Computed values

compound; space group; method; result
Ho₂NiSn₆; Cmmm; r2SCAN meta-GGA; "minimum nickel–tin bond distance d_min 2.67 Å; nearest-neighbour Sn–Sn distance 2.93 Å; minimum holmium–tin bond distance d_min 3.15 Å"
LiScTiO4; Imma; r2SCAN meta-GGA; "minimum titanium–oxygen bond distance d_min 1.95 Å; minimum lithium–oxygen bond distance d_min 1.97 Å; minimum scandium–oxygen bond distance d_min 2.09 Å"
SrAu₂InGa; P4/nmm; r2SCAN meta-GGA; "minimum gold–gallium bond distance d_min 2.62 Å; minimum gold–indium bond distance d_min 2.73 Å; minimum strontium–gallium bond distance d_min 3.48 Å"
La2Zn2InGa; P3m1; r2SCAN meta-GGA; "minimum zinc–gallium bond distance d_min 2.75 Å; minimum zinc–indium bond distance d_min 2.75 Å; minimum lanthanum–zinc bond distance d_min 3.14 Å; minimum lanthanum–gallium bond distance d_min 3.15 Å"
Li₂MgPd₄Al; R3̄m; r2SCAN meta-GGA; "minimum palladium–aluminum bond distance d_min 2.54 Å; minimum lithium–palladium bond distance d_min 2.57 Å; minimum magnesium–palladium bond distance d_min 2.65 Å"
Zr₃NbN; Pm3̄m; r2SCAN meta-GGA; "minimum zirconium–nitrogen bond distance d_min 2.25 Å; minimum zirconium–niobium bond distance d_min 3.18 Å"
V6Fe5Co; Immm; r2SCAN meta-GGA; "minimum vanadium–iron bond distance d_min 2.49 Å; minimum vanadium–cobalt bond distance d_min 2.53 Å"
NaTlSr₂I₆; R3; r2SCAN+rVV10; "minimum sodium–iodine bond distance d_min 3.18 Å; minimum strontium–iodine bond distance d_min 3.24 Å; minimum thallium–iodine bond distance d_min 3.39 Å"